First-principles data

Task: estimate the r2SCAN meta-GGA result for ordered ZnSiP0.5As1.5 [C2].
Answer: mean electronic relative permittivity 10.58 and long-wavelength refractive index (mean over directions) 3.253